1. La₂FeAlO₆ [R3̄, no. 148], neutral missing O atom (VO), at the O-rich extreme: r²SCAN+U defect formation enthalpy ΔHf 5.09 eV
2. Hf5Nb4C6 [C2/m], neutral C vacancy, C-rich: r²SCAN defect formation enthalpy ΔHf 2.61 eV
3. CaPbS2 [I41/amd], neutral S vacancy, S-rich: r²SCAN+rVV10 defect formation enthalpy ΔHf 3.61 eV
4. DyTm3O6 [R3], neutral O vacancy, O-rich: r²SCAN defect formation enthalpy ΔHf 7.30 eV
5. BaZn₂(AsO₄)₂ [R3̄, no. 148], neutral missing O atom (VO), at the O-rich extreme: GGA-PBEsol defect formation enthalpy ΔHf 1.99 eV
6. Ru₃Nb₅O₁₆ [P1, no. 1], neutral missing O atom (VO), at the O-rich extreme: r²SCAN defect formation enthalpy ΔHf 4.26 eV
7. CaPtGa₄ [Cmcm, no. 63], neutral missing Ca atom (VCa), at the Ca-rich extreme: r²SCAN defect formation enthalpy ΔHf 2.75 eV
8. RbNaCuP [Pmmn, no. 59], neutral missing Cu atom (VCu), at the Cu-rich extreme: r²SCAN defect formation enthalpy ΔHf 1.18 eV
9. ordered Ta₀.₅Nb₀.₅C [P6₃/mmc, no. 194], neutral missing C atom (VC), at the C-rich extreme: r²SCAN defect formation enthalpy ΔHf 0.37 eV
10. MnFeCo₂Al₄ [R3̄m, no. 166], neutral missing Mn atom (VMn), at the Mn-rich extreme: r²SCAN defect formation enthalpy ΔHf -0.18 eV
11. Sr₅Si₂N₆ [C2/c, no. 15], neutral missing N atom (VN), at the N-rich extreme: r²SCAN defect formation enthalpy ΔHf 3.59 eV
12. MgNiIr [Cmcm], neutral Mg vacancy, Mg-rich: r²SCAN defect formation enthalpy ΔHf 2.68 eV
13. Cd2GeTe4 [I-4], neutral Ge vacancy, Ge-rich: r²SCAN+rVV10 defect formation enthalpy ΔHf 2.05 eV
14. BaPbSi₃O₉ [P6̄c2, no. 188], neutral missing O atom (VO), at the O-rich extreme: r²SCAN defect formation enthalpy ΔHf 4.22 eV
15. SmAgTe₂ [P2₁/c, no. 14], neutral missing Te atom (VTe), at the Te-rich extreme: r²SCAN+rVV10 defect formation enthalpy ΔHf 1.93 eV
16. LaCu3Ti4O12 [Im-3], neutral O vacancy, O-rich: r²SCAN defect formation enthalpy ΔHf 4.15 eV
17. Sr₁₂Ca₄BiAs₃Te₁₀ [R3m, no. 160], neutral missing Te atom (VTe), at the Te-rich extreme: r²SCAN+rVV10 defect formation enthalpy ΔHf 4.67 eV
18. Nb₃AlC₂ [P6₃/mmc, no. 194], neutral missing C atom (VC), at the C-rich extreme: r²SCAN defect formation enthalpy ΔHf 1.47 eV
19. ThPt3Be2 [P6/mmm], neutral Pt vacancy, Pt-rich: r²SCAN defect formation enthalpy ΔHf 2.84 eV
20. Lu3AlC3 [Pnma], neutral Al vacancy, Al-rich: r²SCAN defect formation enthalpy ΔHf 3.96 eV
21. Pb3CdRu4O14 [C2], neutral O vacancy, O-rich: r²SCAN defect formation enthalpy ΔHf 1.21 eV
22. Hf₂AlN MAX phase, neutral missing Al atom (VAl), at the Al-rich extreme: r²SCAN defect formation enthalpy ΔHf 3.41 eV
23. Ca₆Au₂Si₉ [Fmm2, no. 42], neutral missing Ca atom (VCa), at the Ca-rich extreme: r²SCAN defect formation enthalpy ΔHf 2.87 eV
24. CsCaAu₂As₂ [P3̄m1, no. 164], neutral missing Ca atom (VCa), at the Ca-rich extreme: r²SCAN defect formation enthalpy ΔHf 4.63 eV